Simulation summary

When tetragonal AgCdAlTe₃ (silver cadmium aluminum telluride) (space group I4̄2d) is calculated with r²SCAN with spin-orbit coupling, the spin splitting at the bottom of the conduction band with the r2SCAN meta-GGA is 0.000 meV, the coefficient of the k-linear term in the conduction-band-edge spin splitting calculated with r2SCAN is 0.03 eV Å, the Rashba contribution to the spin texture at the conduction band edge (r2SCAN) is 0.00 % and the valley splitting at the valence band maximum (r2SCAN) is 0.000 meV. We ran r²SCAN with spin-orbit coupling on monoclinic AlCuTeS (space group Cc) and found that its spin splitting at the bottom of the conduction band with the r2SCAN meta-GGA is 0.000 meV, its coefficient of the k-linear term in the conduction-band-edge spin splitting calculated with r2SCAN is 0.05 eV Å, its Rashba contribution to the spin texture at the conduction band edge (r2SCAN) is 0.00 % and its valley splitting at the valence band maximum (r2SCAN) is 0.000 meV.